Crystal; Space group; Case; Theory; Remark; Calculated band gap [eV]; experiment
GeTe; P4/m; (001) surface, 9.9 Å film; HISS; -; 1.40; bulk GeTe (amorphous): optical gap 0.52 eV (298 K, photon energy where absorption coefficient is 100 cm-1)
AgAu₂CuS₈; P2, #3; -; LC-ωPBE; -; 5.32; -
Br₄CaTl₂; C2/m, #12; (100) surface plane, 6.1 Å film; HSE; -; 4.30; -
NiRh₄; Immm, #71; -; r2SCAN+SOC; -; 0.00; -
Pt2NiAg; R-3m; (11-20) surface, 8.2 Å film; GGA-PBEsol; -; 0.00; -
Ti₂V₄W₃; P3̄m1, #164; (101̄0) surface plane, 11.3 Å film; r2SCAN+D3(BJ); -; 0.00; -
Ni₈SbSn₂; Immm, #71; (001) surface plane, 10.9 Å film; N12; -; 0.00; -
AuCu₄Pd₅; Amm2, #38; -; HSE; -; 0.00; -
NbMoCo5Al; Amm2; -; r2SCAN+rVV10; -; 0.00; -
AtBr₃; Cmc2₁, #36; -; HSE06+D3(BJ); doubtful: it relaxed to a cell whose proportions differ from the given one's by over 8%; 2.06; -
SrMg2Ag4; I4/mmm; -; HISS; -; 0.00; -
Au₂Ga₂Y; P4/nmm, #129; (100) surface plane, 4.3 Å film; HISS; -; 0.00; -
As₂CuY₂; P6₃/mmc, #194; -; GGA-PBEsol; -; 0.00; -
Te6AsP7; Pm; -; HSE06+D3(BJ); -; 0.00; -
AlNO₂Zn₂; Cmc2₁, #36; (100) surface plane, 14.2 Å film; WC; -; 1.83; -
OSc₂Zr; P6₃/mmc, #194; -; vdW-DF3-opt1; -; 0.00; -